First-principles data

crystal  space group  system  method  remark  result  measured
SnIrRhTe  No. 31  -  r2SCAN+rVV10  -  shear elastic modulus 53 GPa; Young's modulus 143 GPa  -
KZnH3  P212121  -  r²SCAN  -  D_calc 2.25 g/cm^3; decomposition energy ΔEd (compound minus competing phases) -5 meV per atom; cohesive energy 2.10 eV per atom  -
LiKSi10O21  No. 13  -  r²SCAN  -  magnetic moment per atom 0.00 μB per atom  -
KTlCS3  Cc  (31-1) surface  r2SCAN+rVV10  -  surface energy γ 0.28 J/m2  -
Cu2CaSe2 (0001)  No. 164  -  r²SCAN  -  surface energy γ 0.33 J/m2  -
ScMgCu2Sr2Ba2O5TeSeF  No. 129  -  HSE06+D3  -  atomic volume 16.7 Å³/atom  -
Ni3Th3Sb4  No. 220  neutral Va_Ni  r²SCAN  -  change in total cell magnetization due to one vacancy 0.00 μ_B  -
PdAlF5  C2/c  (100) surface  r²SCAN  -  E_vac − E_VBM 7.94 eV  -
spinel tin nitride  No. 227  -  r²SCAN  -  atomic volume 13.2 Å³/atom  -
ReW5KAsTe7 (001)  No. 1  -  RPBE  on the K side of (001), C next to Re, H to As and Re  DFT-RPBE energy of side-by-side CH4 dissociation products 0.89 eV  -
RuLaSi2 (130)  No. 63  -  r²SCAN  -  surface energy γ 1.55 J/m2  -
orthorhombic scandium tungstate  -  -  r2SCAN+rVV10  -  self-trapping energy EST of a hole 0.57 eV; self-trapped hole (STH) level above Ev 1.50 eV  -
Al2Ti  No. 141  -  r²SCAN  -  D_calc 3.59 g/cm^3; decomposition energy ΔEd (compound minus competing phases) -20 meV per atom; cohesive energy 4.43 eV per atom; density of states at the Fermi level 0.33 per eV per atom  density 3.512 g/cm³ (X-ray density)
SnBaAs2  No. 15  -  DD-r2SCANH with spin-orbit coupling  -  smallest vertical gap relative to the band gap Eg, both from DD-r2SCANH 0.00 eV  -
PtNiBa2O6  No. 11  -  r2SCAN+U  -  atomic volume 14.4 Å³/atom  -
NbMg2Li3O6  No. 70  -  r²SCAN  -  bulk modulus 126 GPa  -
Cu2YLaO2Se2 (112)  No. 51  slab: large  the study of adsorption in HSE06 (starting from r2SCAN's structures)  -  ΔE_ads(CO) at the HSE06 level -0.47 eV  -
BiMgK  No. 62  neutral Va_Mg  r²SCAN  -  change in total cell magnetization due to one vacancy 1.08 μ_B  -
Ti14Sr3N21  No. 143  -  r²SCAN  -  shear elastic modulus 66 GPa; Young's modulus 174 GPa  -
AlFe3Si2P  No. 51  -  r²SCAN  the magnetic order is undecided  max. atomic moment 0.21 μ_B; magnetisation μ0M 0.00 T; absolute spin polarisation at the Fermi level 0.00 %; FM stabilisation energy against the most favourable competing order 0.0 meV per magnetic atom  -
Ti3Sc3C4  No. 164  -  r²SCAN  -  atomic volume 13.8 Å³/atom  -
Al2Ti3O2N4  R-3m  -  r²SCAN  -  D_calc 4.23 g/cm^3; decomposition energy ΔEd (compound minus competing phases) 129 meV per atom; cohesive energy 6.34 eV per atom; density of states at the Fermi level 0.25 per eV per atom  -
Ga3Pt9Er2  No. 15  -  r²SCAN  4f levels left out  computed band gap 0.00 eV  -
β-gallium(II) sulfide  No. 194  -  HSE  -  computed band gap 2.67 eV  band gap 2.4 eV (approximate)
BiPb2KSe2S2  No. 12  -  HSE06 with spin-orbit coupling  -  minimum direct gap minus fundamental gap from HSE06 with spin-orbit coupling 0.09 eV; HSE06 band gap reduction due to spin-orbit coupling 0.62 eV  -
NiTaCs2As2  No. 115  -  r2SCAN+rVV10  -  atomic volume 33.5 Å³/atom  -
BeLi2SiSe4  No. 82  -  HSE06 with spin-orbit coupling  -  Eg (HSE06+SOC) 3.49 eV; HSE06 spin splitting at the valence band maximum 6 meV; HSE06 k-linear spin-splitting coefficient at the VBM 0.20 eV Å; Rashba character of the spin texture around the valence band maximum in HSE06 0.00 %; single-axis spin fraction at the valence band edge in HSE06 50 %; HSE06 overall share of valence-band-edge spins along a single axis 50 %  -
ZnCu2Ca2SrSi3  No. 63  -  LDA  -  shear elastic modulus 39 GPa; Young's modulus 99 GPa  -
rock-salt yttrium phosphide (100)  No. 225  slab: large  the study of adsorption in HSE06 (starting from r2SCAN's structures)  -  Ead of H using HSE06 0.50 eV  -
RaCO3  P21/m  (110) surface  r2SCAN+rVV10  -  surface energy γ 0.44 J/m2  -
Hf2Mg2C (0001)  No. 164  slab: large  the study of adsorption in BEEF-vdW (on RPBE's structures)  -  BEEF-vdW ensemble uncertainty in the H adsorption energy 0.16 eV  -
Rb10Cs4Si4Te3F24  No. 166  -  r²SCAN  -  D_calc 3.51 g/cm^3; decomposition energy ΔEd (compound minus competing phases) 8 meV per atom; cohesive energy 4.24 eV per atom  -